Simulation summary

Sr4Sn4O11 (P1)
functional: r²SCAN+SOC
intrinsic carrier concentration at 900 K: 2e+16 per cm³

KTl (P6_3/mmc, #194)
functional: HSE06+SOC
intrinsic carrier concentration at room temperature: 8.9e+18 per cm³
intrinsic carrier concentration at 600 K: 4.1e+19 per cm³
intrinsic carrier concentration at 900 K: 1e+20 per cm³

HgCd2Se3 (Cc)
functional: r²SCAN+SOC
remark: The undoped crystal's own electrons and holes change the coefficient by 10 μV/K or more up to 10¹⁸ per cm³ at 600 K and up to 10¹⁹ at 900 K, and the second set's often at heavier doping and lower temperature too. Those values, of which some even have their sign reversed, hang on the gap, and on giving electrons and holes the same relaxation time. r2SCAN usually makes a gap too narrow. HSE06 gives these bands a gap of 0.81 eV
intrinsic carrier concentration at room temperature: 2e+15 per cm³
intrinsic carrier concentration at 600 K: 2.4e+17 per cm³
intrinsic carrier concentration at 900 K: 1.6e+18 per cm³

BaAgScS3 (P2_1/m, #11)
functional: r²SCAN+SOC
remark: The undoped crystal's own electrons and holes change the coefficient by 10 μV/K or more up to 10¹⁸ per cm³ at 900 K, and the second set's often at heavier doping and lower temperature too. Those values hang on the gap, and on giving electrons and holes the same relaxation time. r2SCAN usually makes a gap too narrow. HSE06 gives these bands a gap of 1.66 eV
intrinsic carrier concentration at 600 K: 3e+15 per cm³
intrinsic carrier concentration at 900 K: 1.7e+17 per cm³

AgCuGeSe3 (Cc, #9)
functional: HSE06+SOC
intrinsic carrier concentration at room temperature: 1.3e+15 per cm³
intrinsic carrier concentration at 600 K: 2.5e+17 per cm³
intrinsic carrier concentration at 900 K: 2.2e+18 per cm³

BaSn2O3 (C2/c, #15)
functional: r²SCAN+SOC
intrinsic carrier concentration at 900 K: 4.6e+16 per cm³

Na2AgSb (Cmcm, #63)
functional: r²SCAN+SOC
remark: The undoped crystal's own electrons and holes change the coefficient by 10 μV/K or more up to 10¹⁸ per cm³ at 900 K, and the second set's often at heavier doping and lower temperature too. Those values hang on the gap, and on giving electrons and holes the same relaxation time. r2SCAN usually makes a gap too narrow. HSE06 gives these bands a gap of 0.99 eV
intrinsic carrier concentration at 600 K: 1.5e+16 per cm³
intrinsic carrier concentration at 900 K: 5.4e+17 per cm³

Sc2Se3 (scandium sesquiselenide) (Fddd, #70)
functional: HSE06+SOC
intrinsic carrier concentration at 600 K: 2e+14 per cm³
intrinsic carrier concentration at 900 K: 2.7e+16 per cm³

rock-salt ScP (Fm-3m)
functional: HSE06+SOC
intrinsic carrier concentration at room temperature: 5.2e+20 per cm³
intrinsic carrier concentration at 600 K: 5.4e+20 per cm³
intrinsic carrier concentration at 900 K: 5.7e+20 per cm³

IrAl3 (P6_3/mmc, #194)
functional: r²SCAN+SOC
remark: The undoped crystal's own electrons and holes change the coefficient by 10 μV/K or more up to 10²¹ per cm³ at 300 K, up to 10²¹ at 600 K and up to 10²¹ at 900 K, and the second set's often at heavier doping and lower temperature too. Those values, of which some even have their sign reversed, hang on the overlap, and on giving electrons and holes the same relaxation time. HSE06 gives these bands no gap
intrinsic carrier concentration at room temperature: 2.3e+21 per cm³
intrinsic carrier concentration at 600 K: 2.3e+21 per cm³
intrinsic carrier concentration at 900 K: 2.3e+21 per cm³

rock-salt calcium monotelluride
functional: HSE06+SOC
intrinsic carrier concentration at 900 K: 2.8e+14 per cm³

Cu3AsSe4 (I-42m, #121)
functional: HSE06+SOC
intrinsic carrier concentration at room temperature: 5.8e+19 per cm³
intrinsic carrier concentration at 600 K: 8.7e+19 per cm³
intrinsic carrier concentration at 900 K: 1.4e+20 per cm³

ZnO (P63mc)
functional: r²SCAN+SOC
remark: The undoped crystal's own electrons and holes change the coefficient by 10 μV/K or more up to 10¹⁸ per cm³ at 900 K, and the second set's often at heavier doping and lower temperature too. Those values hang on the gap, and on giving electrons and holes the same relaxation time. r2SCAN usually makes a gap too narrow. HSE06 gives these bands a gap of 2.43 eV
intrinsic carrier concentration at 600 K: 7.5e+14 per cm³
intrinsic carrier concentration at 900 K: 6.1e+16 per cm³

Ag2BeSnS4 (I-42m, #121)
functional: HSE06+SOC
intrinsic carrier concentration at 900 K: 9e+15 per cm³

Ca3Ge2P4 (P2_1/c, #14)
functional: r²SCAN+SOC
remark: The undoped crystal's own electrons and holes change the coefficient by 10 μV/K or more up to 10¹⁸ per cm³ at 900 K, and the second set's often at heavier doping and lower temperature too. Those values hang on the gap, and on giving electrons and holes the same relaxation time. r2SCAN usually makes a gap too narrow. HSE06 gives these bands a gap of 1.37 eV
intrinsic carrier concentration at 600 K: 4.5e+15 per cm³
intrinsic carrier concentration at 900 K: 2.3e+17 per cm³

ordered CdSe0.5S0.5 (P-4m2, #115)
functional: HSE06+SOC
intrinsic carrier concentration at 900 K: 7.6e+14 per cm³

ordered Mg0.25Cd0.75Te (P-43m, #215)
functional: HSE06+SOC
intrinsic carrier concentration at 900 K: 5.1e+14 per cm³

ilmenite-type CuVO3 (R-3, #148)
functional: HSE06+SOC
intrinsic carrier concentration at 900 K: 4.6e+17 per cm³

ordered Cd0.5Zn0.5Te (I-42d, #122)
functional: HSE06+SOC
intrinsic carrier concentration at 900 K: 6.9e+14 per cm³

FeGeS (P2_1/c, #14)
functional: r²SCAN+SOC
remark: The undoped crystal's own electrons and holes change the coefficient by 10 μV/K or more up to 10¹⁹ per cm³ at 600 K and up to 10²⁰ at 900 K, and the second set's often at heavier doping and lower temperature too. Those values, of which some even have their sign reversed, hang on the gap, and on giving electrons and holes the same relaxation time. r2SCAN usually makes a gap too narrow
intrinsic carrier concentration at room temperature: 9.2e+15 per cm³
intrinsic carrier concentration at 600 K: 4.9e+18 per cm³
intrinsic carrier concentration at 900 K: 5.5e+19 per cm³

BaBi4O6Br2 (I4/mmm, #139)
functional: r²SCAN+SOC
remark: The undoped crystal's own electrons and holes change the coefficient by 10 μV/K or more up to 10²¹ per cm³ at 300 K, up to 10²¹ at 600 K and up to 10²¹ at 900 K, and the second set's often at heavier doping and lower temperature too. Those values, of which some even have their sign reversed, hang on the overlap, and on giving electrons and holes the same relaxation time. r2SCAN can close a real gap. HSE06 gives these bands a gap of 0.05 eV
intrinsic carrier concentration at room temperature: 3.2e+20 per cm³
intrinsic carrier concentration at 600 K: 3.6e+20 per cm³
intrinsic carrier concentration at 900 K: 4.3e+20 per cm³

Ba3SiO (Imma, #74)
functional: r²SCAN+SOC
remark: The undoped crystal's own electrons and holes change the coefficient by 10 μV/K or more up to 10¹⁸ per cm³ at 300 K, up to 10¹⁹ at 600 K and up to 10²⁰ at 900 K, and the second set's often at heavier doping and lower temperature too. Those values hang on the gap, and on giving electrons and holes the same relaxation time. r2SCAN usually makes a gap too narrow. HSE06 gives these bands a gap of 0.34 eV
intrinsic carrier concentration at room temperature: 1.2e+17 per cm³
intrinsic carrier concentration at 600 K: 3.9e+18 per cm³
intrinsic carrier concentration at 900 K: 1.9e+19 per cm³

BaCuScTe3 (Cmcm)
functional: r²SCAN+SOC
remark: The undoped crystal's own electrons and holes change the coefficient by 10 μV/K or more up to 10¹⁹ per cm³ at 600 K and up to 10¹⁹ at 900 K, and the second set's often at heavier doping and lower temperature too. Those values hang on the gap, and on giving electrons and holes the same relaxation time. r2SCAN usually makes a gap too narrow. HSE06 gives these bands a gap of 0.60 eV
intrinsic carrier concentration at room temperature: 6.9e+16 per cm³
intrinsic carrier concentration at 600 K: 2.4e+18 per cm³
intrinsic carrier concentration at 900 K: 1.1e+19 per cm³

AgCuIn2Te2Se2 (C2)
functional: r²SCAN+SOC
remark: The undoped crystal's own electrons and holes change the coefficient by 10 μV/K or more up to 10¹⁸ per cm³ at 300 K, up to 10¹⁹ at 600 K and up to 10²⁰ at 900 K, and the second set's often at heavier doping and lower temperature too. Those values, of which some even have their sign reversed, hang on the gap, and on giving electrons and holes the same relaxation time. r2SCAN usually makes a gap too narrow. HSE06 gives these bands a gap of 0.65 eV
intrinsic carrier concentration at room temperature: 9.3e+16 per cm³
intrinsic carrier concentration at 600 K: 1.4e+18 per cm³
intrinsic carrier concentration at 900 K: 5.1e+18 per cm³

BiIn2Te4 (P4/nnc, #126)
functional: r²SCAN+SOC
remark: The undoped crystal's own electrons and holes change the coefficient by 10 μV/K or more up to 10¹⁸ per cm³ at 900 K, and the second set's often at heavier doping and lower temperature too. Those values hang on the gap, and on giving electrons and holes the same relaxation time. r2SCAN usually makes a gap too narrow. HSE06 gives these bands a gap of 1.17 eV
intrinsic carrier concentration at 600 K: 3e+16 per cm³
intrinsic carrier concentration at 900 K: 1.2e+18 per cm³

YN (P63/mmc)
functional: HSE06+SOC
intrinsic carrier concentration at 900 K: 1.3e+15 per cm³

Ag2MgSnS4 (I-4)
functional: r²SCAN+SOC
remark: The undoped crystal's own electrons and holes change the coefficient by 10 μV/K or more up to 10¹⁸ per cm³ at 900 K, and the second set's often at heavier doping and lower temperature too. Those values hang on the gap, and on giving electrons and holes the same relaxation time. r2SCAN usually makes a gap too narrow. HSE06 gives these bands a gap of 1.94 eV
intrinsic carrier concentration at 900 K: 2.9e+16 per cm³

Al2BiSb (I-42d, #122)
functional: r²SCAN+SOC
remark: The undoped crystal's own electrons and holes change the coefficient by 10 μV/K or more up to 10¹⁸ per cm³ at 900 K, and the second set's often at heavier doping and lower temperature too. Those values hang on the gap, and on giving electrons and holes the same relaxation time. r2SCAN usually makes a gap too narrow. HSE06 gives these bands a gap of 0.86 eV
intrinsic carrier concentration at 600 K: 1.2e+16 per cm³
intrinsic carrier concentration at 900 K: 3.9e+17 per cm³

BaGaGeH (P3m1, #156)
functional: HSE06+SOC
intrinsic carrier concentration at 600 K: 6.8e+15 per cm³
intrinsic carrier concentration at 900 K: 2.7e+17 per cm³

Sr4SnTe5 (I4/mmm)
functional: r²SCAN+SOC
remark: The undoped crystal's own electrons and holes change the coefficient by 10 μV/K or more up to 10¹⁸ per cm³ at 900 K, and the second set's often at heavier doping and lower temperature too. Those values hang on the gap, and on giving electrons and holes the same relaxation time. r2SCAN usually makes a gap too narrow. HSE06 gives these bands a gap of 1.08 eV
intrinsic carrier concentration at 600 K: 5.9e+15 per cm³
intrinsic carrier concentration at 900 K: 2e+17 per cm³

ZnHfN2 (I41/amd)
functional: r²SCAN+SOC
intrinsic carrier concentration at 900 K: 1.1e+16 per cm³

TlPd3O4 (Fm-3m, #225)
functional: r²SCAN+SOC
remark: The undoped crystal's own electrons and holes change the coefficient by 10 μV/K or more up to 10¹⁸ per cm³ at 900 K, and the second set's often at heavier doping and lower temperature too. Those values hang on the gap, and on giving electrons and holes the same relaxation time. r2SCAN usually makes a gap too narrow. HSE06 gives these bands a gap of 1.96 eV
intrinsic carrier concentration at 600 K: 1.9e+15 per cm³
intrinsic carrier concentration at 900 K: 2.6e+17 per cm³